First-principles data

SrScIO6 in P-31c by an optimally tuned hybrid (PBE-based) → tuned SR EXX fraction 28.4 %, mean-square spread of the Wannier orbital chosen for optimal tuning 1.34 Å²
Cd4TeSe3 in R3m, temperature: 300 by Boltzmann equation in the hybrid HSE06 → direction-averaged lattice thermal conductivity κ_lat at 300 K from the HSE06 phonon BTE 5.45 W m⁻¹ K⁻¹, HSE06 Boltzmann-transport lattice thermal conductivity κl along the poorest-conducting direction at 300 K 4.91 W m⁻¹ K⁻¹, ratio of largest to smallest principal lattice thermal conductivity at 300 K from the phonon Boltzmann equation at the HSE06 level 1.17, average fractional linewidth Γ/ω at T = 300 K from the HSE06 phonon BTE 2.80 %, coherence fraction κC/κL at 300 K (HSE06, BTE) 2.00 %
CaLaZn10 in P6/mmm by r2SCAN → crystal density 6.59 g/cm³, formation energy with respect to competing phases 8 meV per atom, cohesive energy of the solid 2.03 eV atom⁻¹, electronic density of states at the Fermi level N(EF) 0.36 per eV per atom
Cu2ZnSiTeSe3 in Cm by r2SCAN+rVV10 → modulus of elasticity in shear 30 GPa, Young's modulus 79 GPa
Sb2O(SO4)2 in P4_12_12 by HSE06 → theoretical bandgap 5.68 eV
In5SnSb3Te in C222_1 by r2SCAN+rVV10 → V/N 35.1 Å3/atom
double perovskite Sr2YSbO6 by r2SCAN → theoretical Kane energy parameter of the lowest vertical band-to-band transition 0.00 eV
Cu2ZnSiTeS3 in Cm by strained cells' stresses (r2SCAN) → longitudinal modulus M passed to AMSET 122 GPa
Sc4GeTe4 in I4/m by r2SCAN → ΔEf -1.20 eV atom⁻¹
LaCoNiAs2 in I-4m2 by r2SCAN → crystal density 7.65 g/cm³, formation energy with respect to competing phases 38 meV per atom, cohesive energy of the solid 4.64 eV atom⁻¹, electronic density of states at the Fermi level N(EF) 0.50 per eV per atom
D019 Ti3Ga in P6_3/mmc by r2SCAN, for the best-conducting or the mean polarisation (remark: above a zero of ε1 at 0.38 eV that is too damped to count) → lowest plasmon energy (best-conducting or mean polarization) 16.19 eV
CaPtP in Pmc2_1 by r2SCAN+rVV10, with independent particles → extinction coefficient κ of the film at a wavelength of 193 nm 1.63, n (film, λ = 193 nm) 1.83
RbAuTe2(100) surface in P4/mbm by r2SCAN+rVV10 → E_surf 0.26 J/m²
Na2Tl3Bi in C2/m by Meep, on r2SCAN+rVV10 → 248 nm extinction ratio as a wire-grid polarizer 13.8 dB, wire-grid transmittance T at λ = 248 nm 40 %
K2Ta3Cl9 in C2/m by r2SCAN → crystal density 4.29 g/cm³, formation energy with respect to competing phases -33 meV per atom, cohesive energy of the solid 4.41 eV atom⁻¹
EuMnSbF in P4/nmm by r2SCAN → ΔEf -2.00 eV atom⁻¹
Ag2MgGeTe4 in I-4 by r2SCAN → high-frequency dielectric constant ε∞ (r2SCAN) 9.90
Mg4TeSe3 in Pmn2_1, temperature: 300 by r2SCAN+rVV10 → lattice thermal conductivity κL in the c direction at 300 K from the phonon BTE with the r2SCAN functional 10.30 W m⁻¹ K⁻¹
Ag2In2SeS3 in C2 by r2SCAN+rVV10 → ΔEf -0.54 eV atom⁻¹
Ni4AlGe3 in R3 by r2SCAN → crystal density 8.02 g/cm³, formation energy with respect to competing phases 118 meV per atom, cohesive energy of the solid 4.48 eV atom⁻¹, electronic density of states at the Fermi level N(EF) 0.41 per eV per atom
TcSi in P213, (110) surface by r2SCAN → work function φ 4.97 eV
NiCu3(010) surface in Cmmm by r2SCAN → work function φ 4.88 eV
ScAsS in Pnma by r2SCAN+rVV10 → modulus of elasticity in shear 64 GPa, Young's modulus 157 GPa
AgInSiSe4 in I-4 by r2SCAN+rVV10 → ΔEf -0.52 eV atom⁻¹